DFT results

compound  symmetry  system  functional  remark  result
thermal Ru ALD cycle Ru(EtCp)2/purge/O2/purge/CH3OH/purge on Ru(0001)  -  doses: 10 Pa for 2 s then 100 Pa for 10 s then 100 Pa for 10 s, with 5 s purges  a mean-field microkinetic model on rev-vdW-DF2 (worse than guessing on published processes)  this model missed its lab check; the model has no sink for the precursor's carbon, so any that stays limits growth; rests on which adsorbates are assumed to crowd each other; the precursor may go on decomposing, so the real window may end far lower; the film may be impure  T_low of the atomic layer deposition window, scanned from 50 to 400 °C 200 °C
parallel bilayer of ZrS2 on H-MoTe2 midway between AbA BcA and AbA CaB stacking  -  stacking listed bottom to top, anions in uppercase, layers strained to a common in-plane lattice constant  r²SCAN+rVV10  not checked against measurements; rough, as the gap is nearly or fully closed  energy measured from the AbA BcA registry 27.54 meV per unit cell; vdW gap d_vdW (atomic plane to atomic plane) 3.392 Å; electrostatic potential of the top vacuum region relative to the bottom one -269.2 mV
an isolated pair of neutral H and As atoms  -  lowest electronic state found, relative to the separate atoms  scalar-relativistic CCSD(T)  not checked against measurements  potential energy of interaction with the atoms 0.6 Å apart 45.89 eV; potential energy of interaction with the atoms 0.7 Å apart 26.98 eV; potential energy of interaction with the atoms 0.8 Å apart 15.20 eV; potential energy of interaction with the atoms 0.9 Å apart 7.806 eV; potential energy of interaction with the atoms 1 Å apart 3.207 eV; potential energy of interaction with the atoms 1.1 Å apart 0.392 eV
isolated slab with 5 metal-atom layers built from bulk P21/c ZrO2 in the (-101) orientation  -  no adsorbates  r²SCAN+rVV10  this method missed its lab check  (d_1,2 − d_bulk)/d_bulk for cation planes numbered from the surface (mean over both sides of the slab) -13.1 %; (d_2,3 − d_bulk)/d_bulk for cation planes numbered from the surface (mean over both sides of the slab) -3.2 %
HfSiO4-covered Si(001)  -  O atom (bonded to 2 Si at 1.61 to 1.64 Å with an angle of 134°; 0.8 Å into the amorphous HfSiO4 from the interface) in a stack  DFT-HSE06  one small model of the interface  ground-state intrinsic atomic orbital (IAO) charge on the oxygen atom -0.89 e
reaction 1/4 [CuCl]4(g) + 1/2 N2H4(g) → Cu(s) + 1/2 NHNH(g) + HCl(g)  -  -  r²SCAN+rVV10//rev-vdW-DF2  this method missed its lab check, putting depositions too far uphill  reaction energy from total electronic energies 0.54 eV; free energy of reaction, ΔGr, at 200 °C and a partial pressure of 1 bar for each gas -0.02 eV; free energy of reaction, ΔGr, at 300 °C and a partial pressure of 1 bar for each gas -0.11 eV; free energy of reaction, ΔGr, at 400 °C and a partial pressure of 1 bar for each gas -0.20 eV
pyridine adsorbed on hydroxylated anatase TiO2(001), with 4.7 terminal OH per nm²  -  coverage 0.78 per nm², intact  RPA+rSE@PBEsol//r²SCAN+rVV10  not checked against measurements; the real surface's reconstruction is left out  adsorption energy (negative if bound) -1.10 eV
bare Co(0001) slab  -  Cl atom (bonded to 3 Co of the surface) of the adsorbed product of the step MoOCl4 → MoOCl3* + Cl*, θ = 1.19 nm⁻²  PBEsol ΔSCF on r²SCAN+rVV10 geometries  its lab check passed, but had no case like this; the product may have lower forms  binding energy of the Cl 2p3/2 photoemission line (zero at the Fermi level, calibrated using one measured line) 198.67 eV
pristine monoclinic HfO2(-111)  -  etch step CHF3(g) → CF2 (near the surface, with no covalent bond to it) + F (on 1 Hf) + H (on 1 O) (CHF3 breaking its C-F bond), lateral cell area of 1.31 nm²  HSE06-D3(BJ)//r²SCAN+rVV10  not checked against measurements; a lower path may exist  activation energy from the adsorbed state 1.15 eV; ETS − E_separated reactants 0.55 eV; reverse activation barrier, Ea,rev 0.21 eV; effective barrier, defined as the largest rise from any state to a later state 1.15 eV
the reaction CHCO* → CHC* + O* on Mo(110)  -  -  harmonic transition-state theory on optB88-vdW//rev-vdW-DF2  the same calculation in rev-vdW-DF2 missed its lab check on barriers  log10 of the rate constant of the forward reaction in s⁻¹ at 200 °C 5.7; log10 of the rate constant of the forward reaction in s⁻¹ at 300 °C 7.0; log10 of the rate constant of the forward reaction in s⁻¹ at 400 °C 7.9; log₁₀(k_−1/s⁻¹), reverse step, per site with θ = 1 for each reacting adsorbate, T = 300 °C -10.3
c-silicon  -  Ni_Si center, charge +1, spin 1/2, about C3v symmetry, nucleus: Si with 4 Si at 2.35 to 2.36 Å, 5.87 Å from the atom with the most spin, mean of 3 alike  DD-PBE0 on HSE06 geometries  sensitive to the k-mesh  net unpaired spin inside the atomic Voronoi polyhedron 0.027 electrons
gas-phase reaction [Y(OiPr)3]2 → 2 Y(OiPr)3  -  -  a collision-limit estimate on r²SCAN-D4//PBE0-D3(BJ)  not checked against measurements  common logarithm of an upper bound on the high-pressure-limit rate constant in s⁻¹ at 200 °C -7.5; common logarithm of an upper bound on the high-pressure-limit rate constant in s⁻¹ at 300 °C -2.0; common logarithm of an upper bound on the high-pressure-limit rate constant in s⁻¹ at 400 °C 1.8
4H-silicon carbide  #186  Zr_Si center, 4H phase, neutral defect at the cubic (k) Si site, averaged over crystal directions  HSE06 (partly with r²SCAN force constants) + T-matrix and Boltzmann transport  the same calculation in r2SCAN missed its lab check; rough, as it's largely extrapolated to long waves; from a small supercell, whose images affect the defect strongly  lattice part of the thermal conductivity at room temperature with 1 × 10²¹ defects per cm³ 61.9 W m-1 K-1
amorphous SiO2 with 4.1 OH per nm²  -  band of the antisymmetric C-H stretch of CH3 bonded to O (4 modes per cell) at the reacting site after the step O-H* + Si(nPr)(OMe)3 → O-Si(nPr)(OMe)2* + MeOH, 1.5 nm² cell  rev-vdW-DF2  such values missed their lab check in r2SCAN+rVV10; one small patch, and a learned potential made the glass; the product may have lower forms  intensity-weighted mean harmonic frequency 3008 cm^-1
rock-salt MgO with 1 Sr for Mg in 16 formula units  -  stress-free  HSE06 on r²SCAN+rVV10 geometries  not checked against measurements  energy relative to 0.937 rock-salt MgO + 0.063 rock-salt SrO 157.7 meV per formula unit
amorphous oxide with a metal composition of In:Ga:Zn = 3:2:1  -  O atom (bonded to 2 In and 1 Ga; 2.52 Å from the defect) at an O vacancy holding one H (charge -1; as H on metal; the missing O was bonded to 3 In and 1 Ga; nearest metals Ga at 1.6 Å, In at 1.7 Å, In at 2.3 Å, In at 2.5 Å and Ga at 3.7 Å)  DFT-r2SCAN  not checked against measurements; a learned potential made the glass; it may ionize in a larger cell; metals trap two of the electrons, and in HSE06 such forms are almost never as stable as charge +1; without the cell's charged background, about 0.2 eV higher per unit of positive charge; with the core hole its sign may differ  ΔEB(O 1s, initial state) with respect to the pristine-film O average -0.15 eV; ΔEB(O 1s, initial state) with respect to the same site in the defect-free cell -0.09 eV